r²SCAN run on CaBa4Te5, thin film exposing the (11-20) face, about 10 Å thick ({110} on the underlying cubic axes) finished: E_vac − E_VBM = 4.2 eV
HSE06 run on orthorhombic Gd2Te3 (001) surface in Pnma, 11.6 Å film finished: E_vac − E_VBM = 4.8 eV
r2SCAN+D3(BJ) run on Li2SiO3 in Cmc21, (110) surface, 9.3 Å film finished: E_vac − E_VBM = 6.0 eV
sX-LDA run on SrCaNF in R3m, (11-20) surface, 9.0 Å film finished: E_vac − E_VBM = 2.9 eV
HISS run on beta-OsP4 in P-1, (001) surface, 18.7 Å film finished: E_vac − E_VBM = 5.8 eV
HISS run on YInI6 in C2, sheet, 3 layers finished: E_vac − E_VBM = 7.4 eV
rSCAN run on arsenopyrite-type RhP2 in P21/c, (100) surface, 15.8 Å film finished: E_vac − E_VBM = 5.4 eV
N12 run on monoclinic CuCsAs (010) surface in C2/m, 6.2 Å film finished: E_vac − E_VBM = 2.7 eV